formula & theory & remark & distance to the nearest Co atom (at the easiest hop's saddle) [Å] & height above the clean surface's outermost atom (at the easiest hop's saddle) [Å] & Bader charge (at the easiest hop's saddle) [e] & magnitude of its Hirshfeld spin moment (at the easiest hop's saddle) [μB] \\
\hline
a single Co adatom on Co(0001) with Sn in a quarter of its top layer & RPBE & the added element's arrangement is assumed & 2.15 & 1.05 & 0.07 & 1.82 \\